Calculated properties

formula  symmetry  case  functional  result  expt.
As2OSe2  P-1  -  r2SCAN's bands fitted to HSE06's (with spin-orbit coupling)  band gap used in the calculation (HSE06 with spin-orbit coupling) 1.58 eV  -
AgNbO3  Pm-3m  -  r²SCAN  magnetic moment 0.00 μ_B/atom  -
Be2Sn2AsP3  C2  (10-1) slab  r2SCAN+rVV10  surface energy per unit area 1.13 J m-2  -
PbS  Pnma  -  r2SCAN+rVV10  theoretical direct band gap 1.47 eV  PbS (rocksalt, Fm-3m): smallest direct gap 0.41 eV (300 K)
CsErS2  R-3m  -  HSEsol, of the electrons alone, at long wavelengths  optical anisotropy Δn 0.110; n 2.156  -
AgAuCd2  Fm-3m  -  r2SCAN, from the Fermi surface  directionally averaged Drude plasma energy 8.75 eV  -
CsYZnTe3  Cmcm  -  HSE  theoretical direct band gap 2.14 eV  -
Y2Au  Pnma  -  rev-vdW-DF2  theoretical bandgap 0.00 eV  -